Simulation summary

ordered Ta₀.₅Nb₀.₅Ru (space group P4/mmm, no. 123) (+1.6% (001) biaxial strain, out-of-plane dimension fixed) was studied in optB88-vdW, where its DOS within ~0.2 eV of E_F equals 0.962 states/eV per atom, its average Fermi velocity equals 3.546 10⁵ m/s and its average in-plane stress (tensile positive) equals 8.055 GPa.